Computed values

Formula & Symmetry & Case & Functional & Remark & Electron band mass [m_e] \\
\hline
InAl$_{4}$P$_{4}$Sb & Imm2, #44 & - & r2SCAN meta-GGA & - & 0.38 \\
Sr$_{2}$SnS$_{3}$ & C2/c, #15 & - & DFT (PBEsol) & doubtful & 0.56 \\
LaHI$_{2}$ & R3m, #160 & - & HSE06+D3(BJ) & doubtful & 0.93 \\
In$_{3}$AlGaP$_{2}$As$_{3}$ & Pm, #6 & -0.8% uniaxial deformation along [001] & r2SCAN meta-GGA & - & 0.08 \\
YScCO & P6$_{3}$mc, #186 & - & DFT (PBEsol) & - & 0.79 \\
CI$_{2}$Se$_{4}$ & Pna2$_{1}$, #33 & at 6 GPa & vdW-DF3-opt1 & - & 0.32 \\
Na$_{2}$TlInBr$_{4}$ & Imma, #74 & - & DFT (PBEsol) & - & 0.49 \\
wolframite-type GaTaO$_{4}$ & - & -2% isotropic strain within the (010) plane & HSE06 hybrid DFT & - & 0.86 \\